## Nb7Pd4Pt12Au4 (space group Cm)
DFT (r2SCAN) results
magnetic moment: 0.0 Bohr magnetons per atom

## Ti2Fe4SnSi (space group P4/mmm), compare: mixture
LDA against the same mixture relaxed again results
LDA decomposition energy (compound minus competing-phase mixture): -97 meV/atom

## Zn2Sc3In5Sn2O18 (space group P-1)
DFT (r2SCAN) results
bulk modulus K: 150 GPa

## Nb3Ir2B4(010) surface (space group Immm)
DFT (r2SCAN) results
electron work function: 4.8 eV

## Na2TaNbO4 (space group Pmma)
HSE06 with spin-orbit coupling results
calculated band gap: 2.3 eV

## Pb7PtTi16O40 (space group Amm2)
r2SCANh results
E_f: -2.8 eV atom⁻¹

## Chevrel-phase MgMo3Se4 (space group P-1)
r2SCAN+rVV10 results
mean atomic volume: 20 Å³ per atom

## CaCuGa (space group Pnma)
DFT (r2SCAN) results
shear modulus: 31 GPa
Young's modulus: 79 GPa

## Na2Ba3H4SBr2 (space group I4/mmm)
HSEsol results
calculated band gap: 3.5 eV

## half-Heusler NiZnSb(111) surface
DFT (r2SCAN) results
r²SCAN adsorption energy of C: 3.85 eV
CH3 adsorption energy using the regularized-restored SCAN (r²SCAN) functional: 0.37 eV
atomic carbon adsorption energy minus CH3 adsorption energy from the r²SCAN meta-GGA: 3.48 eV

## majindeite (Mg2Mo3O8), (11-20) face
r2SCAN+U results
surface formation energy: 1.5 J/m²

## ThPt3 (space group R-3m)
DFT (r2SCAN) results
magnetic moment: 0.0 Bohr magnetons per atom

## In17N12 (space group P-4m2)
r2SCAN+rVV10 results
E_f: -0.1 eV atom⁻¹

## In10Ga4Se21 (space group P31c)
r2SCAN+rVV10 results
exfoliation energy (E_exf): 16.3 meV/Å²

## TaMoSi2N5 (space group R3m)
DFT (r2SCAN) results
density: 7.03 g/cm3
crystal binding energy relative to isolated atoms: 6.29 eV atom⁻¹
N(EF): 0.043 per eV per atom

## MgZn10Al18HfO40 (space group C2/m)
DFT (r2SCAN) results
mean atomic volume: 10 Å³ per atom

## Ba2Y3Si2O9(BO3) (space group P21/m)
DFT (r2SCAN) results
magnetic moment: 0.0 Bohr magnetons per atom

## Nb6O (space group C2/m)
DFT (r2SCAN) results
shear modulus: 64 GPa
Young's modulus: 174 GPa

## Mg2Zn3TeS4 (space group P21)
DFT (r2SCAN) results
mean atomic volume: 22 Å³ per atom

## WNiPd (space group Pmmn)
DFT (r2SCAN) results
E_f: 0.0 eV atom⁻¹

## NaLi2Sr8Cu2Si4Cl5 (space group R-3m)
r2SCAN+rVV10 results
density: 3.41 g/cm3
decomposition energy (negative if stable): 13 meV/atom
crystal binding energy relative to isolated atoms: 3.72 eV atom⁻¹

## InAlN2 (space group Pmc21)
DFT (r2SCAN) results
ε∞ (r2SCAN): 5.48

## Cs2AcF5 (space group Pnma)
DFT (r2SCAN) results
shear modulus: 13 GPa
Young's modulus: 35 GPa

## Al2Si34C35O (space group Amm2)
DFT (r2SCAN) results
mean atomic volume: 10 Å³ per atom